First-principles data

Zr2WMoS8 (Pmm2, orthorhombic), Se_S (next to 2 Mo and 1 Zr), 1/16 substitution by DFT-LDA -> electronic density of states near the Fermi level (within about 0.4 eV) 0.575 states/eV per atom
Ta3NbIr5 (Imm2, orthorhombic) by DFT (r2SCAN) (remark: doubtful: the cells may differ in a second way, such as a distortion that only some of them made, so their differences needn't come from the stated change) -> electronic density of states near the Fermi level (within about 0.4 eV) 0.524 states/eV per atom, mixing energy relative to Ta4Ir5 and Nb4Ir5 in the I4/mmm structure -4.090 meV per atom